Crystal; Space group; Theory; Remark; Result
Hf2Ti2C3; C2/m; MACE-MPA-0 (machine-learned potential); -; "modulus of rigidity (Hill average) 131.3 GPa; E_VRH 323.0 GPa; Poisson's ratio from the Hill-averaged bulk and shear moduli 0.230; polycrystalline P-wave velocity 6.486 km/s; polycrystalline transverse sound velocity 3.839 km/s; Debye temperature (elastic) 538.2 K"
Mn3Si; P63/mmc; DFT (PBEsol); not the ground state; "modulus of rigidity (Hill average) 63.55 GPa; E_VRH 172.1 GPa; single-crystal elastic constant C11 271.1 GPa; single-crystal elastic constant C12 170.8 GPa; single-crystal elastic constant C13 116.5 GPa; single-crystal elastic constant C33 425.8 GPa"